Computed values

- ordered ScSbSe1.5Te1.5 (Cm), 2D form, 1-layer slab: vdW-DF3-opt1 (remark: doubtful) electron affinity 4.3 eV
- PrTlTe2(11-20) surface (R-3m), t_film = 4.5 Å: r2SCAN+SOC electron affinity 4.3 eV
- FeTi2O5 (Cmcm), (001) surface, 5.0 Å film: r2SCAN+rVV10 electron affinity 3.2 eV
- ordered Ga0.5Al0.5Se0.5S0.5 (P-3m1), 2D form, 2 ML: r²SCAN electron affinity 4.4 eV
- MgSiO3 post-perovskite(110) surface, t_film = 5.2 Å: HSE electron affinity 2.5 eV
- CsAuSe3 (C2/c), (001) surface, 3.5 Å film: HISS+SOC electron affinity 2.5 eV
- RbLaSe2(11-20) surface (R-3m), t_film = 17.6 Å: r²SCAN electron affinity 2.1 eV
- ordered CdSe0.5Te0.5(100) surface (P4/nmm), t_film = 8.3 Å: GGA-PBEsol electron affinity 3.9 eV
- CaYO2Cl(010) surface (C2/m), t_film = 5.9 Å: HSE electron affinity 1.3 eV
- CdHgS2, (100) film, about 10 Å thick ({110} on the underlying cubic axes), with Se for the outermost S: GGA-PBEsol electron affinity 4.6 eV
- ordered Ga0.25Al0.75P0.5Sb0.5(010) surface (Cm), t_film = 8.2 Å: TM electron affinity 4.2 eV
- MgAg2GeSe4(100) surface (I-4), t_film = 14.8 Å: r²SCAN electron affinity 5.0 eV
- ordered Zr0.75Ti0.25S2 (R-3m), 2D form, 3 ML: HSE12s electron affinity 5.5 eV
- Rb2LiCoCl6(11-20) surface (P-3m1), t_film = 10.3 Å: vdW-DF3-opt2 electron affinity 5.1 eV
- ordered AgTe0.5S0.5(100) surface (Cmc21), t_film = 6.7 Å: r2SCAN+rVV10 electron affinity 4.1 eV
- GaAlSSe2(010) surface (Cc), t_film = 17.2 Å: HSE electron affinity 3.5 eV
- AlBAs2 (R3m), (11-20) surface, 9.2 Å film: TASK electron affinity 4.1 eV
- ordered AgCl0.5Br0.5(010) surface (Fmm2), t_film = 11.8 Å: WC electron affinity 4.3 eV
- CsLiPbSe2 (C2/m), (110) surface, 8.6 Å film: MS1 electron affinity 1.7 eV
- RbNiBr3(10-10) surface (P63/mmc), t_film = 18.8 Å: HSE (remark: not the ground state) electron affinity 2.8 eV
- BaMgO2 (P4/nmm), (100) surface, 5.9 Å film: HSE electron affinity 1.2 eV
- NiSeO3 (Pnma), (100) surface, 11.7 Å film: GGA-PBEsol (remark: not the ground state) electron affinity 6.1 eV
- ordered In0.2Al0.8As0.2Sb0.8(11-20) surface (R3m), t_film = 8.7 Å: DFT-LDA electron affinity 4.2 eV
- PdTl2Br2Cl4(100) surface (I4/mmm), t_film = 13.9 Å: GGA-PBEsol electron affinity 6.2 eV